[HSE06@PBE] (010)-oriented monoclinic ordered GeS0.5Te0.5 surface [Cm], 4.0 Å film: computed band gap = 1.68 eV
[PBE] (11-20)-oriented hexagonal RuMo surface [P-6m2], 9.7 Å film: surface energy = 2.63 J/m²